Dy2O2Te (I4/mmm); r²SCAN; number of 5d electrons per dysprosium atom in filled states 1.4; occupied Dy 5d band center relative to the valence band maximum -4.17 eV; number of 2p electrons per oxygen atom in filled states 4.9; occupied O 2p band center relative to the valence band maximum -4.15 eV; number of 5s electrons per tellurium atom in filled states 1.7; occupied Te 5s band center relative to the valence band maximum -10.60 eV
RbIr2F11 (Ibam); r²SCAN; number of 4p electrons per rubidium atom in filled states 6.0; occupied Rb 4p band center relative to the valence band maximum -8.44 eV; number of 5d electrons per iridium atom in filled states 6.0; occupied Ir 5d band center relative to the valence band maximum -4.70 eV; number of 2p electrons per fluorine atom in filled states 5.5; occupied F 2p band center relative to the valence band maximum -4.24 eV
platinum iridium oxide (PtIrO₄) (Cmmm, no. 65); r²SCAN; number of 5d electrons per platinum atom in filled states 7.6; EF-referenced center of mass of the occupied Pt 5d partial DOS -4.98 eV; number of 5d electrons per iridium atom in filled states 6.7; EF-referenced center of mass of the occupied Ir 5d partial DOS -4.01 eV; number of 2p electrons per oxygen atom in filled states 4.9; EF-referenced center of mass of the occupied O 2p partial DOS -5.51 eV
PtBe₁₂ intermetallic (I4/mmm, no. 139); r²SCAN; number of 5d electrons per platinum atom in filled states 8.7; EF-referenced center of mass of the occupied Pt 5d partial DOS -5.08 eV
C₂₂H₁₅Cl₂O₆P (P1, no. 1); r2SCAN+rVV10; number of 2p electrons per oxygen atom in filled states 4.7; occupied O 2p band center relative to the valence band maximum -3.30 eV; number of 3p electrons per chlorine atom in filled states 5.1; occupied Cl 3p band center relative to the valence band maximum -1.86 eV
MnPt₆Cu intermetallic (P4/mmm, no. 123); r²SCAN; number of 3d electrons per manganese atom in filled states 5.5; EF-referenced center of mass of the occupied Mn 3d partial DOS -2.98 eV; number of 5d electrons per platinum atom in filled states 9.0; EF-referenced center of mass of the occupied Pt 5d partial DOS -3.49 eV; number of 3d electrons per copper atom in filled states 9.7; EF-referenced center of mass of the occupied Cu 3d partial DOS -2.32 eV
orthorhombic lanthanum copper oxide; r2SCAN+U; number of 2p electrons per oxygen atom in filled states 4.9; occupied O 2p band center relative to the valence band maximum -2.44 eV
sodium cerium plutonium bromide (Na₂CePuBr₈) (P2/m, no. 10); r2SCAN+U; number of 4p electrons per bromine atom in filled states 5.4; occupied Br 4p band center relative to the valence band maximum -2.18 eV
scandium rhodium aluminum boride (Sc₂Rh₅AlB₂) (P4/mbm, no. 127); r²SCAN; number of 2p electrons per boron atom in filled states 2.4; EF-referenced center of mass of the occupied B 2p partial DOS -4.52 eV
YMg₂Au₂Zn₂ intermetallic (R3̄m, no. 166); r²SCAN; number of 4d electrons per yttrium atom in filled states 2.5; EF-referenced center of mass of the occupied Y 4d partial DOS -2.33 eV; number of 5d electrons per gold atom in filled states 9.7; EF-referenced center of mass of the occupied Au 5d partial DOS -5.17 eV; number of 3d electrons per zinc atom in filled states 10; EF-referenced center of mass of the occupied Zn 3d partial DOS -7.48 eV
rubidium scandium uranium selenide (Rb₃Sc₂USe₆) (C2/m, no. 12); r2SCAN+rVV10; number of 4p electrons per rubidium atom in filled states 6.0; occupied Rb 4p band center relative to the valence band maximum -12.55 eV; number of 3d electrons per scandium atom in filled states 1.6; number of 6d electrons per uranium atom in filled states 2.0; number of 5f electrons per uranium atom in filled states 3.2; occupied U 5f band center relative to the valence band maximum -0.29 eV
scandium manganese silicide (Sc₂Mn₁₂Si₇) (P6̄, no. 174); r²SCAN; number of 3d electrons per scandium atom in filled states 1.9; EF-referenced center of mass of the occupied Sc 3d partial DOS -2.11 eV; number of 3d electrons per manganese atom in filled states 5.8; EF-referenced center of mass of the occupied Mn 3d partial DOS -2.58 eV; number of 3p electrons per silicon atom in filled states 3.3; EF-referenced center of mass of the occupied Si 3p partial DOS -3.58 eV
HfMoFe₄ intermetallic (F4̄3m, no. 216); r²SCAN; number of 5d electrons per hafnium atom in filled states 3.2; EF-referenced center of mass of the occupied Hf 5d partial DOS -2.24 eV; number of 4d electrons per molybdenum atom in filled states 5.4; EF-referenced center of mass of the occupied Mo 4d partial DOS -1.87 eV; number of 3d electrons per iron atom in filled states 6.7; EF-referenced center of mass of the occupied Fe 3d partial DOS -2.50 eV
Er₅Pt₂Bi intermetallic (I4/mcm, no. 140); r²SCAN; number of 5d electrons per erbium atom in filled states 2.0; EF-referenced center of mass of the occupied Er 5d partial DOS -2.26 eV; number of 5d electrons per platinum atom in filled states 8.9; EF-referenced center of mass of the occupied Pt 5d partial DOS -3.84 eV; number of 6s electrons per bismuth atom in filled states 1.6; EF-referenced center of mass of the occupied Bi 6s partial DOS -11.48 eV
Ba₂CaPt₄In₃ intermetallic (P4̄m2, no. 115); r²SCAN; number of 5p electrons per indium atom in filled states 2.3; EF-referenced center of mass of the occupied In 5p partial DOS -2.81 eV
Ca4NiCo3Si8O24 (P1); r2SCAN+U; number of 2p electrons per oxygen atom in filled states 5.2; occupied O 2p band center relative to the valence band maximum -3.88 eV